Computed values

* hexagonal La5Pb3S (space group P63/mcm), Sb dopant on a Pb site, site fraction 1/12: DFT-PBEsol N(E) within ~0.4 eV of E_F 0.778 states/eV per atom
* Sc4AgZn2In (space group R-3m), Mg substituting for Zn, 1 in 8: DFT-PBEsol substitution energy 0.5 eV